DFT results

Nd$_2$Ni$_2$Sn (Immm, no. 71)
functional: r²SCAN
modulus of rigidity: 26 GPa
elastic modulus (E): 71 GPa

ordered Na$_{0.5}$Li$_{0.5}$Te$_{0.5}$S$_{1.5}$ (P2$_1$/c, no. 14)
functional: r²SCAN
E$_f$: -0.81 eV/atom

Ba$_8$V$_7$O$_{22}$ (C2/m, no. 12)
functional: r²SCAN+U
E$_f$(V_O) at the surface: 5.31 eV

Sm2Ge2O7 (P41212)
functional: HSE06
remark: 4f levels left out
calculated E$_g$ (direct): 5.64 eV
calculated E$_g$^SOC: 5.62 eV

Y$_2$Co$_3$Ru$_3$B$_4$ (P6/mmm, no. 191)
functional: r²SCAN
incompressibility: 225 GPa

ScCuSb (P3m1, no. 156), compare: mixture
functional: PBEsol against the same mixture relaxed again
energy above the competing phase assemblage at the GGA-PBEsol level: 29 meV per atom

KYZn$_4$P$_4$ (P$\bar{3}$m1, no. 164)
functional: r²SCAN+rVV10
volumetric mass density: 4.26 g/cc
decomposition energy ΔE$_d$ (compound minus competing phases): -29 meV per atom
atomization energy per atom: 3.35 eV/atom

K2LiGdH6 (Fm-3m), (100) surface
functional: r²SCAN
surface energy: 0.28 J m⁻²

CuBTe$_2$ (I$\bar{4}$2d, no. 122)
functional: r²SCAN+rVV10
volume per atom: 21.4 A^3/atom

Ti$_{30}$WMo$_6$N$_{39}$ (P$\bar{3}$1m, no. 162)
functional: r²SCAN
E$_f$: -1.62 eV/atom

WSeS (R3m, no. 160)
functional: vdW-DF3-opt2
E$_f$: -0.72 eV/atom

CaAl2Si2-type BaMg$_2$As$_2$
functional: r²SCAN
calculated electronic band gap: 1.44 eV

Cs$_2$Na$_{10}$Pt$_{13}$Cu$_{10}$ (C2/m, no. 12)
functional: r²SCAN
modulus of rigidity: 25 GPa
elastic modulus (E): 61 GPa

RaAl$_4$ (I4/mmm, no. 139)
functional: r²SCAN
signed spin polarisation of the current (majority +, minority −): 0.00 %
smallest principal value of the plasma frequency tensor: 2.03 eV
largest plasma energy ħω_p along any direction: 4.11 eV
ρ$_{0λ}$: 29.8 10⁻¹⁶ Ω m²
ρλ along the best axis: 22.8 10⁻¹⁶ Ω m²
highest ρλ among the transport axes: 78.0 10⁻¹⁶ Ω m²

Cr5C4 (I4/m)
functional: r²SCAN
modulus of rigidity: 104 GPa
elastic modulus (E): 264 GPa

SrRh$_3$O$_6$ (C2/m, no. 12)
functional: r²SCAN
volumetric mass density: 5.89 g/cc
decomposition energy ΔE$_d$ (compound minus competing phases): 37 meV per atom
atomization energy per atom: 4.90 eV/atom
electronic density of states at the Fermi level N(E$_F$): 0.20 per eV per atom